Computed values

- gas-phase dissociation SiMe2(SiMe3) → SiMe2 + SiMe3: B2GP-PLYP-D3(BJ)//ωB97X-D3(BJ) (remark: not checked against measurements) bond cleavage energy at 0 K 2.41 eV
- gas-phase dissociation Zn(allyl)2 → Zn(allyl) + allyl: PBE0-D3(BJ)//ωB97X-D3(BJ) (remark: not checked against measurements) bond cleavage energy at 0 K 2.19 eV
- the gas-phase dissociation Zr(NMe2)2(OH) → Zr(NMe2)(OH) + NMe2: PBE0-D3(BJ)//ωB97X-D3(BJ) (remark: not checked against measurements; a ground state's spin is unsure) bond cleavage energy at 0 K 3.91 eV
- reaction SiBr2I2(g) → SiBr2I(g) + I(g): B2GP-PLYP-D3(BJ)//ωB97X-D3(BJ) (remark: not checked against measurements) bond cleavage energy at 0 K 2.89 eV
- gas-phase dissociation CpH → Cp + H, parent molecule: cyclopentadiene: PBE0-D3(BJ)//ωB97X-D3(BJ) (remark: not checked against measurements) bond cleavage energy at 0 K 3.32 eV
- reaction GeCl3Br(g) → GeCl2Br(g) + Cl(g): ωB97M-V//ωB97X-D3(BJ) (remark: not checked against measurements) bond cleavage energy at 0 K 3.72 eV
- unimolecular gas-phase decomposition of SnCl3(OH) to SnCl3 + OH: r2SCAN-D4//ωB97X-D3(BJ) (remark: not checked against measurements) bond cleavage energy at 0 K 3.43 eV
- the gas-phase dissociation MoOCl(OH) → MoCl(OH) + O: PBE0-D3(BJ)//ωB97X-D3(BJ) (remark: not checked against measurements) bond cleavage energy at 0 K 6.49 eV